Computed values

Within r2SCAN, a defect pair of a nitrogen interstitial defect and hafnium-site niobium in monoclinic hafnium dioxide (remark: Nb_Hf–N_i can rearrange into a lower defect; N_i can rearrange into a lower defect) is found to have a binding energy of the complex for Nb$_\text{Hf}^{+1}$ + N$_\text{i}^{+3}$ → (Nb$_\text{Hf}$–N$_\text{i}$)$^{+4}$ (isolated defects minus complex) of -0.28 eV, a binding energy of the complex for Nb$_\text{Hf}^{+1}$ + N$_\text{i}^{+2}$ → (Nb$_\text{Hf}$–N$_\text{i}$)$^{+3}$ (isolated defects minus complex) of -0.36 eV, a binding energy of the complex for Nb$_\text{Hf}^{+1}$ + N$_\text{i}^{+1}$ → (Nb$_\text{Hf}$–N$_\text{i}$)$^{+2}$ (isolated defects minus complex) of 0.02 eV and a binding energy of the complex for Nb$_\text{Hf}^{+1}$ + N$_\text{i}^{-1}$ → (Nb$_\text{Hf}$–N$_\text{i}$)$^{0}$ (isolated defects minus complex) of 0.66 eV.